Calculated properties

ScMgGa4 [Immm]; r2SCAN; bare Drude plasma energy: 5.08 eV; smallest eigenvalue of the unscreened plasma frequency tensor: 3.93 eV; lowest-energy plasmon: 14.19 eV; Q_LSP (−ε′/ε″) at 633 nm: 0.12; percentage of solar radiation absorbed by an opaque slab: 34 %; luminous transmittance T_lum for a 10 nm thin film: 13 %
ZrTiGa₆ [No. 123]; r2SCAN; bare Drude plasma energy: 6.80 eV; lowest-energy plasmon: 15.18 eV; Q_LSP (−ε′/ε″) at 633 nm: 0.11; percentage of solar radiation absorbed by an opaque slab: 33 %; luminous transmittance T_lum for a 10 nm thin film: 22 %; spectral extent of optical hyperbolicity: 0.00 eV
Sr₂Rh₃ZnSb₄ [No. 115]; r2SCAN; bare Drude plasma energy: 4.18 eV; smallest eigenvalue of the unscreened plasma frequency tensor: 2.58 eV; lowest-energy plasmon: 14.30 eV; Q_LSP (−ε′/ε″) at 633 nm: 0.32; percentage of solar radiation absorbed by an opaque slab: 45 %; luminous transmittance T_lum for a 10 nm thin film: 45 %
NiCu₃ [No. 10]; r2SCAN; bare Drude plasma energy: 6.39 eV; smallest eigenvalue of the unscreened plasma frequency tensor: 6.17 eV; Q_LSP (−ε′/ε″) at 633 nm: 0.72; percentage of solar radiation absorbed by an opaque slab: 29 %; luminous transmittance T_lum for a 10 nm thin film: 27 %; spectral extent of optical hyperbolicity: 0.00 eV
BaMg₄Au [No. 51]; r2SCAN; bare Drude plasma energy: 3.82 eV; smallest eigenvalue of the unscreened plasma frequency tensor: 2.41 eV; lowest-energy plasmon: 9.17 eV; Q_LSP (−ε′/ε″) at 633 nm: 0.71; percentage of solar radiation absorbed by an opaque slab: 31 %; luminous transmittance T_lum for a 10 nm thin film: 30 %
Sc3Ni6Ge2 [Im-3m]; r2SCAN; bare Drude plasma energy: 1.77 eV; lowest-energy plasmon: 14.88 eV; Q_LSP (−ε′/ε″) at 633 nm: 0.46; percentage of solar radiation absorbed by an opaque slab: 39 %; luminous transmittance T_lum for a 10 nm thin film: 23 %; interband ε2 averaged over 800–2500 nm: 41
Mg4Pd3Au2 [C2/m]; r2SCAN; bare Drude plasma energy: 6.48 eV; smallest eigenvalue of the unscreened plasma frequency tensor: 6.31 eV; Q_LSP (−ε′/ε″) at 633 nm: 1.3; percentage of solar radiation absorbed by an opaque slab: 26 %; luminous transmittance T_lum for a 10 nm thin film: 41 %; spectral extent of optical hyperbolicity: 0.00 eV
BaIrIn₂ [No. 63]; r2SCAN; bare Drude plasma energy: 3.65 eV; smallest eigenvalue of the unscreened plasma frequency tensor: 2.56 eV; lowest-energy plasmon: 10.97 eV; Q_LSP (−ε′/ε″) at 633 nm: 0.24; percentage of solar radiation absorbed by an opaque slab: 44 %; luminous transmittance T_lum for a 10 nm thin film: 34 %